Calculated properties

According to r2SCAN, an H atom (of a hydroxyl; nearest O at 0.981 and 2.07 Å; its O has Zn at 2.10 Å (which has 3 O), In at 2.30 Å (6 O), In at 2.36 Å (6 O)) at interstitial H (charge -1; as a hydroxyl; nearest metals In at 2.6 Å, Zn at 2.8 Å, In at 2.8 Å, In at 2.9 Å and In at 3.0 Å) in amorphous InGaZnO_x (In/Ga/Zn molar ratio 3/1/1) (remark: such values missed their lab check, which had only other elements; a learned potential made the glass; it may ionize in a larger cell; metals trap two of the electrons, and in HSE06 such forms are almost never as stable as charge +1; includes a lasting rearrangement of the glass) has a quadrupolar coupling C_Q(²H) of 0.252 MHz and a quadrupolar asymmetry parameter η_Q of 0.02.
According to r2SCAN, an H atom (of a hydroxyl; nearest O at 0.971 and 1.90 Å; its O has Ga at 1.99 Å (which has 5 O), In at 2.29 Å (6 O)) at interstitial H (charge -1; as a hydroxyl; nearest metals Ga at 2.4 Å, In at 2.5 Å, In at 2.6 Å, Ga at 3.1 Å and In at 3.2 Å) in amorphous indium-gallium oxide (1:1 In:Ga) (remark: such values missed their lab check, which had only other elements; a learned potential made the glass; metals trap two of the electrons, and in HSE06 such forms are almost never as stable as charge +1; includes a lasting rearrangement of the glass) has a quadrupolar coupling C_Q(²H) of 0.274 MHz and a quadrupolar asymmetry parameter η_Q of 0.02.